Simulation summary

r2SCAN ΔSCF on HSE06 geometries predicts that an added Al atom (bonded to 5 O at 1.77 to 2.02 Å; 1.5 Å into the orthorhombic Hf0.5Zr0.5O2 from the interface) at an O vacancy with 2 Al in place of Hf and Zr beside it (charge +2; 1.2 Å into the orthorhombic Hf0.5Zr0.5O2 from the interface) in a stack of orthorhombic Hf₀.₅Zr₀.₅O₂(100)/amorphous SiO₂ stack (remark: atoms' shifts narrowly missed their lab check; one small model of the interface; the alloy is an ordered stand-in) has a core-level Al 2p binding energy (from the valence band maximum of orthorhombic Hf0.5Zr0.5O2, calibrated to one measured line) of 72.99 eV. HSE06 ΔSCF gives an added Al atom (bonded to 3 Si at 2.40 to 2.48 Å; 0.8 Å into the Si from the interface) at a Si dangling bond (backed by three Si, a model of the Pb1 centre) with Al in place of the Si (charge 0; 0.8 Å into the Si from the interface) in a stack of SiO2 on Si(001) (remark: atoms' shifts narrowly missed their lab check; one small model of the interface) a Si-VBM-referenced Al 2p binding energy E_b with single-line calibration to experiment of 72.98 eV.